DFT results

Crystal  Symmetry  Method  Result
Cs2PuBr4  #139  r2SCAN+rVV10  plutonium site moment 5.42 μ_B
V2CrNiIr2Al2  #115  r²SCAN  vanadium site moment 0.98 μ_B; chromium site moment -1.59 μ_B; nickel site moment 0.61 μ_B
EuC2O2N2  #161  r²SCAN  europium site moment 6.71 μ_B
Cu3CrF8  #5  r2SCAN+U  chromium site moment 2.38 μ_B
CoRh2  #129  r²SCAN  cobalt site moment 2.12 μ_B
PaHICl  R3m  r2SCAN+rVV10  protactinium site moment 1.18 μ_B; hydrogen site moment 0.03 μ_B
YMg2Co9  #166  r²SCAN  yttrium site moment -0.24 μ_B; magnesium site moment -0.11 μ_B
Sc3Pt  #63  r²SCAN  platinum site moment 0.05 μ_B